{"compound": "YCuIn", "space_group": "#189", "method": "DFT (r2SCAN)", "B0 [GPa]": 83}
{"compound": "Zr2Ta2GaB6", "space_group": "P3m1", "method": "DFT (r2SCAN)", "volume [Å³/atom]": 11}
{"compound": "Li2HfO3 (lithium hafnate)", "space_group": "#15", "method": "DFT (r2SCAN)", "B0 [GPa]": 115}
{"compound": "hexagonal Si3N4(10-10) grown on trigonal Ge2Sb2Te5(0001)", "method": "r2SCAN+rVV10", "work of separation per unit area [J/m²]": 0.827, "shortest interfacial contact distance [angstrom]": 2.10, "interfacial dipole energy [eV]": 1.85}